{"formula": "clean Ru(0001)", "case": "C atom (bonded to F and 2 C, and to Ru of the surface; C-F 1.38 Å, C-C 1.47 to 1.50 Å, C-surface Ru 2.15 Å) of intact adsorbed hexafluorobutadiene, adsorbed at a surface density of 0.99 × 10¹⁴ per cm²", "xc": "r2SCAN+rVV10", "height above the adsorbate-free surface's top heavy atom [Å]": 2.0}
{"formula": "Si(100)-(2×1), with one H on each dimer atom", "case": "Cl atom (bonded to Ta; Cl-Ta 2.32 Å; one of 4 alike) of intact adsorbed TaCl5, coverage 0.85 per nm²", "xc": "r2SCAN+rVV10", "height above the adsorbate-free surface's top heavy atom [Å]": 3.2}
{"formula": "bare Ta(110)", "case": "Cl atom (bonded to 3 Ta of the surface; Cl-surface Ta 2.52 to 2.63 Å; one of 2 alike) of reacted AlCl3 (split into Al (on Ta) and 3 × Cl (on Ta)), coverage 0.81 per nm²", "xc": "r2SCAN+rVV10", "remark": "other products may be lower", "height above the adsorbate-free surface's top heavy atom [Å]": 1.9}
{"formula": "HfO2(-111) (monoclinic, hydroxylated, 2.3 terminal OH nm⁻² + 2.3 bridging OH nm⁻²)", "case": "C atom (in C10H24MoN3; bonded to N and 3 C; C-N 1.44 Å, C-C 1.53 to 1.54 Å) of the adsorbed product of the step O-H* + Mo(NtBu)2(NMe2)2 → O-Mo(NtBu)2(NMe2)* + HNMe2, adsorbed at a surface density of 0.76 × 10¹⁴ per cm²", "xc": "r2SCAN+rVV10", "remark": "the product may have lower forms", "height above the adsorbate-free surface's top heavy atom [Å]": 3.5}
{"formula": "bare MgO (100) substrate", "case": "O atom (bonded to C; O-C 1.15 Å) of intact adsorbed W(CO)6, adsorbed at a surface density of 0.71 × 10¹⁴ per cm²", "xc": "r2SCAN+rVV10", "height above the adsorbate-free surface's top heavy atom [Å]": 6.1}
{"formula": "hydroxylated anatase TiO2(001), with 4.7 terminal OH per nm²", "case": "F atom (in F5Mo; bonded to Mo, and to Ti of the surface; F-Mo 1.99 Å, F-surface Ti 2.12 Å) of reacted MoF6 (split into F5MoO (with O from the slab, on Ti) and F (on Ti)), coverage 0.78 per nm²", "xc": "r2SCAN+rVV10", "remark": "the real surface's full reconstruction is left out; other products may be lower", "height above the adsorbate-free surface's top heavy atom [Å]": 0.3}
{"formula": "bare NiAl (110) substrate", "case": "F atom (bonded to W; F-W 1.85 Å) of intact adsorbed WF6, adsorbed at a surface density of 1.08 × 10¹⁴ per cm²", "xc": "r2SCAN+rVV10", "remark": "partly dissociated, with a bond stretched by over 18%; may be in another magnetic state; at best metastable, as a reacted form is lower", "height above the adsorbate-free surface's top heavy atom [Å]": 2.7}
{"formula": "bare Mo(110)", "case": "C atom (bonded to 3 C and Ru; C-C 1.41 to 1.50 Å, C-Ru 2.20 Å; one of 2 alike) of intact adsorbed (2,4-dimethylpentadienyl)(ethylcyclopentadienyl)ruthenium, coverage 0.89 per nm²", "xc": "r2SCAN+rVV10", "remark": "partly dissociated, with a bond stretched by over 18%", "height above the adsorbate-free surface's top heavy atom [Å]": 3.2}
{"formula": "dried a-SiO2 slab with a free OH coverage of 1.4 nm⁻² and strained Si exposed at the surface", "case": "Cl atom (in Cl5Ta; bonded to Ta; Cl-Ta 2.32 Å; one of 3 alike) of reacted TaCl5 (inserted into a surface Si-O bond), adsorbed at a surface density of 0.69 × 10¹⁴ per cm²", "xc": "r2SCAN+rVV10", "remark": "one small patch, and a learned potential made the glass; the surface is metastable, as it has a lower form; other products may be lower", "height above the adsorbate-free surface's top heavy atom [Å]": 1.7}
{"formula": "distorted, bare (100) slab of cubic TaN", "case": "F atom (bonded to Ta of the surface; F-surface Ta 1.88 Å) of reacted hexafluorobutadiene (split into C4F2 (on N and Ta) and 4 × F (on Ta)), adsorbed at a surface density of 0.65 × 10¹⁴ per cm²", "xc": "r2SCAN+rVV10", "remark": "the thin slab distorts; the surface is metastable, as it has a lower form; other products may be lower", "height above the adsorbate-free surface's top heavy atom [Å]": 1.6}
{"formula": "bare a-InGaZnO4", "case": "F atom (bonded to Ga of the surface; F-surface Ga 1.86 Å) of reacted NF3 (split into NO (with O from the slab, on O), F (on In and Zn) and 2 × F (on Ga)), adsorbed at a surface density of 0.86 × 10¹⁴ per cm²", "xc": "r2SCAN+rVV10", "remark": "one small patch, and a learned potential made the glass; other products may be lower", "height above the adsorbate-free surface's top heavy atom [Å]": -1.4}
{"formula": "(2×2)-O_fcc/Ir(111) at θ_O = 0.25", "case": "Hf atom (in HfI3; bonded to 3 I, and to 2 O and 2 Ir of the surface) of reacted HfI4 (split into HfI3 (on Ir and O) and I (on Ir)), adsorbed at a surface density of 0.98 × 10¹⁴ per cm²", "xc": "r2SCAN+rVV10", "remark": "other products may be lower", "height above the adsorbate-free surface's top heavy atom [Å]": 1.4}
{"formula": "bare CoSi2(111), ending in a Si-Co-Si trilayer", "case": "F atom (bonded to C; F-C 1.34 Å; one of 2 alike) of intact adsorbed hexafluorobutadiene, coverage 0.91 per nm²", "xc": "r2SCAN+rVV10", "remark": "at best metastable, as a reacted form is lower", "height above the adsorbate-free surface's top heavy atom [Å]": 2.8}
{"formula": "β-Si3N4 (0001) surface without adsorbates", "case": "N atom (in C9H24HfN3; bonded to 2 C and Hf, and to Si of the surface; N-C 1.45 to 1.49 Å, N-Hf 2.28 Å, N-surface Si 1.81 Å) of the adsorbed product of the step Hf(NEtMe)4 → Hf(NEtMe)3* + NEtMe*, adsorbed at a surface density of 0.67 × 10¹⁴ per cm²", "xc": "r2SCAN+rVV10", "remark": "the surface is metastable, as it has a lower form; the product may have lower forms", "height above the adsorbate-free surface's top heavy atom [Å]": 1.3}
{"formula": "Si0.5Ge0.5(100)(2×1) surface with one hydrogen atom bonded to each end of every dimer", "case": "F atom (in F4S, which has no bond to the surface; bonded to S; F-S 1.56 Å; one of 2 alike) of reacted SF6 (split into F4S (with no bond to the surface) and 2 × F (on Si)), adsorbed at a surface density of 0.82 × 10¹⁴ per cm²", "xc": "r2SCAN+rVV10", "remark": "one random arrangement of the alloy; other products may be lower", "height above the adsorbate-free surface's top heavy atom [Å]": 3.8}
{"formula": "bare Pnma-NiSi(010) (shortest cell edge along b)", "case": "Ti atom (in Cl3Ti; bonded to 3 Cl, and to 3 Si and 4 Ni of the surface) of reacted TiCl4 (split into Cl3Ti (on Ni and Si) and Cl (on Si)), adsorbed at a surface density of 0.89 × 10¹⁴ per cm²", "xc": "r2SCAN+rVV10", "remark": "the thin slab distorts; the surface is metastable, as it has a lower form; other products may be lower", "height above the adsorbate-free surface's top heavy atom [Å]": 0.9}